NiAs-type titanium monoselenide, +2% biaxial strain in the (11-20) plane, other dimensions held by DFT-PBEsol (remark: without LO-TO splitting) -> highest-frequency Γ mode without LO–TO splitting 250 cm-1